Computed values

ZrTiS2 (space group P4mm) was studied in DFT (PBEsol), where its lattice parameter a equals 3.474 Å, its c equals 5.352 Å, its D_calc equals 5.224 g/cm³, its nearest-neighbor distance averaged over all atoms equals 2.528 Å and its minimum atomic pair distance r_min equals 2.525 Å. A (11-20)-oriented surface of ordered InP0.8Sb0.2 (space group #160) (film 8.5 angstroms in thickness) was studied in DFT (PBEsol), where its nearest-neighbor distance averaged over all atoms equals 2.555 Å, its film thickness (nucleus to nucleus) equals 7.808 Å and its minimum atomic pair distance r_min equals 2.514 Å.